First-principles data

| compound | case | functional | remark | BDE at 0 K [eV] |
|---|---|---|---|---|
| reaction GeBr(g) → Ge(g) + Br(g) | - | PBE0-D3(BJ)//ωB97X-D3(BJ) | not checked against measurements; an atom's spin-orbit lowering may be too small | 3.57 |
| gas-phase dissociation AlH2(iPr) → AlH2 + iPr | - | PBE0-D3(BJ)//ωB97X-D3(BJ) | not checked against measurements | 2.82 |
| reaction ICN(g) → CI(g) + N(g) | parent molecule: cyanogen iodide | PBE0-D3(BJ)//ωB97X-D3(BJ) | not checked against measurements | 8.22 |
| the gas-phase dissociation Ru(CO)2(N2) → Ru(CO)(N2) + CO | - | r2SCAN-D4//ωB97X-D3(BJ) | not checked against measurements | 1.98 |
| gas-phase dissociation Si(nPr)(OMe)2 → Si(nPr)(OMe) + OCH3 | - | ωB97M-V//ωB97X-D3(BJ) | not checked against measurements | 3.18 |
| gas-phase dissociation SiH2(nPr) → SiH(nPr) + H | - | PBE0-D3(BJ)//ωB97X-D3(BJ) | not checked against measurements | 2.94 |
| gas-phase dissociation ZnEt(NHMe) → ZnEt + NHMe | - | r2SCAN-D4//ωB97X-D3(BJ) | not checked against measurements | 2.96 |
| cleavage of the GaH2–NH3 bond in gas-phase GaH2(NH3) | - | ωB97M-V//ωB97X-D3(BJ) | not checked against measurements | 0.66 |
| the gas-phase dissociation GeMe(OMe)2 → GeMe(OMe) + OCH3 | - | PBE0-D3(BJ)//ωB97X-D3(BJ) | not checked against measurements | 2.07 |
| Zn–CF3 bond cleavage in gas-phase Zn(CF3) | - | B2GP-PLYP-D3(BJ)//ωB97X-D3(BJ) | not checked against measurements | 0.66 |
| the gas-phase dissociation Si(NH3) → Si + NH3 | - | B2GP-PLYP-D3(BJ)//ωB97X-D3(BJ) | not checked against measurements | 0.91 |
| gas-phase dissociation LaMeCl2 → LaCl2 + CH3 | - | ωB97M-V//ωB97X-D3(BJ) | not checked against measurements | 2.87 |
| gas-phase dissociation GaH2(NHtBu) → GaH2 + NHtBu | - | ωB97M-V//ωB97X-D3(BJ) | not checked against measurements | 3.70 |
| the gas-phase dissociation BCl2(OtBu) → BCl(OtBu) + Cl | - | ωB97M-V//ωB97X-D3(BJ) | not checked against measurements | 5.16 |
| the gas-phase dissociation SiCl2(OSiMe3) → SiCl2 + OSiMe3 | - | PBE0-D3(BJ)//ωB97X-D3(BJ) | not checked against measurements | 3.90 |
| gas-phase dissociation Si(CH2tBu)Cl3 → Si(CH2tBu)Cl2 + Cl | - | B2GP-PLYP-D3(BJ)//ωB97X-D3(BJ) | not checked against measurements | 4.67 |